Calculated properties

## MoSi2-type Ti2Pd, Fe_Pd, 1 in 9
r²SCAN results
near-Fermi-level density of states (DOS, window half-width ≈ 0.4 eV): 0.712 states/eV per atom